First-principles data

LuAgPb (F-43m) was studied in anisotropic Eliashberg theory in PBEsol, where its anisotropic Eliashberg T$_{c}$ equals 0.0 K.

Within anisotropic Eliashberg theory in PBEsol, orthorhombic WP$_{2}$ is found to have an anisotropic Eliashberg T$_{c}$ of 0.0 K.

Within anisotropic Eliashberg theory in PBEsol, YThH$_{6}$ (Pm-3) is found to have an anisotropic Eliashberg T$_{c}$ of 0.2 K.

BaMo$_{2}$P$_{2}$ (Immm) was studied in anisotropic Eliashberg theory in PBEsol, where its anisotropic Eliashberg T$_{c}$ equals 0.0 K.

Within anisotropic Eliashberg theory in PBEsol, CaRh6Si3B (P-6m2) is found to have an anisotropic Eliashberg T$_{c}$ of 0.0 K.

Within anisotropic Eliashberg theory in PBEsol, HfMoRe (Imma) is found to have an anisotropic Eliashberg T$_{c}$ of 4.4 K.

ordered Hf$_{0.5}$Zr$_{0.5}$B (Amm2) was studied in anisotropic Eliashberg theory in PBEsol, where its anisotropic Eliashberg T$_{c}$ equals 1.3 K.

As measured, TaGe2 (P6222) has a superconducting temperature of 1.93 K (C40, bulk specimen). Within anisotropic Eliashberg theory in PBEsol, TaGe2 (P6222) is found to have an anisotropic Eliashberg T$_{c}$ of 1.8 K.

Ba$_{3}$Pd (P-3m1) was studied in anisotropic Eliashberg theory in PBEsol, where its anisotropic Eliashberg T$_{c}$ equals 0.0 K.

Within anisotropic Eliashberg theory in PBEsol, Mg$_{2}$TlGa (Fm-3m) is found to have an anisotropic Eliashberg T$_{c}$ of 2.3 K.

Y$_{2}$ReOs$_{3}$ (P6$_{3}$/mmc) was studied in anisotropic Eliashberg theory in PBEsol, where its anisotropic Eliashberg T$_{c}$ equals 11.7 K.

Within anisotropic Eliashberg theory in PBEsol, CuHg$_{4}$ (Im-3m) is found to have an anisotropic Eliashberg T$_{c}$ of 2.6 K.

Within anisotropic Eliashberg theory in PBEsol, Pd$_{4}$H$_{3}$ (R-3m) is found to have an anisotropic Eliashberg T$_{c}$ of 2.5 K.

WAlB (Cmcm) was studied in anisotropic Eliashberg theory in PBEsol, where its anisotropic Eliashberg T$_{c}$ equals 0.0 K.

SrAuGe$_{3}$ (I4mm) was studied in anisotropic Eliashberg theory in PBEsol, where its anisotropic Eliashberg T$_{c}$ equals 0.8 K.

Within anisotropic Eliashberg theory in PBEsol, La$_{2}$C$_{2}$S (C2/m) is found to have an anisotropic Eliashberg T$_{c}$ of 3.1 K.

Within anisotropic Eliashberg theory in PBEsol, Ti$_{2}$OsRh (Fm-3m) is found to have an anisotropic Eliashberg T$_{c}$ of 4.2 K.

Within anisotropic Eliashberg theory in PBEsol, LiRuGa$_{2}$ (Fm-3m) is found to have an anisotropic Eliashberg T$_{c}$ of 3.2 K.

Within anisotropic Eliashberg theory in PBEsol, NiGa (P6/mmm) is found to have an anisotropic Eliashberg T$_{c}$ of 0.0 K.

Within anisotropic Eliashberg theory in PBEsol, LaPd$_{2}$Ga$_{3}$ (P6/mmm) is found to have an anisotropic Eliashberg T$_{c}$ of 1.6 K.

Within anisotropic Eliashberg theory in PBEsol, Ti4In2CN (P-3m1) is found to have an anisotropic Eliashberg T$_{c}$ of 0.2 K.

When CoSi2 (Fm-3m) is measured, the superconducting temperature is 1.4 K (zero magnetic field). fluorite-type CoSi$_{2}$ (Fm-3m) was studied in anisotropic Eliashberg theory in PBEsol, where its anisotropic Eliashberg T$_{c}$ equals 0.4 K.

NaAuSi (Imm2) was studied in anisotropic Eliashberg theory in PBEsol, where its anisotropic Eliashberg T$_{c}$ equals 0.0 K.

Within anisotropic Eliashberg theory in PBEsol, Y$_{3}$InO (Pm-3m) is found to have an anisotropic Eliashberg T$_{c}$ of 0.1 K.